| Crystal | Case | Theory | Remark | Result |
|---|---|---|---|---|
| wurtzite AlN with Ca replacing Al at the 180° domain wall on (10-10) | the zigzag inversion boundary IDB*, charge -1, one defect per 93 Å² of wall, wall moving held flat | HSE06 on r²SCAN+rVV10 geometries | not checked against measurements; uncorrected for its images' field, which can attract the wall | domain-wall step barrier through the defect, easier direction 3.182 eV; activation energy for the domain wall to step through the defect (harder direction) 3.493 eV; ΔE_barrier for the DW to pass the defect, overall, easier direction 3.379 eV; highest overall energy barrier for domain-wall motion past the defect in the harder direction 3.493 eV |
| N-for-O substitution at the (010)-plane 180° ferroelectric domain wall in o-phase (Pca2_1) HfO2 | with the tetragonal pattern reversed and the polar layers in register, which is locally Pbca, charge -1, defect at (0.25, 0.25, 0.25) of the non-polar parent's cell, 4-fold O site, one defect per 53 Å² of wall, wall moving with oxygen crossing the cation plane | HSE06 on r²SCAN+rVV10 geometries | not checked against measurements; uncorrected for its images' field, which can attract the wall | domain-wall step barrier through the defect, easier direction 0.960 eV; activation energy for the domain wall to step through the defect (harder direction) 0.968 eV; ΔE_barrier for the DW to pass the defect, overall, easier direction 1.035 eV; highest overall energy barrier for domain-wall motion past the defect in the harder direction 1.046 eV |
| wurtzite AlN with As replacing N at the 180° domain wall on (10-10) | the zigzag inversion boundary IDB*, charge 0, one defect per 185 Å² of wall, wall moving held flat | LDA on r²SCAN+rVV10 geometries | not checked against measurements | domain-wall step barrier through the defect, easier direction 5.613 eV; activation energy for the domain wall to step through the defect (harder direction) 5.725 eV; ΔE_barrier for the DW to pass the defect, overall, easier direction 5.837 eV; highest overall energy barrier for domain-wall motion past the defect in the harder direction 5.842 eV; energy barrier for moving the defect-free domain wall over the same wall area 5.791 eV |
| substitutional Al on the Zr site with a paired O vacancy at the 180° domain boundary on the (010) plane in polar Pca2₁ ZrO2 | with the tetragonal pattern kept and the polar layers in register, charge +1, defect at (0, 0, 0) and (-0.25, -0.25, 0.25) of the non-polar parent's cell, 3-fold O site, one defect per 54 Å² of wall, wall moving with oxygen staying in its cation tetrahedron | LDA on r²SCAN+rVV10 geometries | not checked against measurements; the wall slides freely from some places; uncorrected for its images' field, which can attract the wall | domain-wall step barrier through the defect, easier direction 0.013 eV; activation energy for the domain wall to step through the defect (harder direction) 0.471 eV; ΔE_barrier for the DW to pass the defect, overall, easier direction 1.165 eV; highest overall energy barrier for domain-wall motion past the defect in the harder direction 1.274 eV |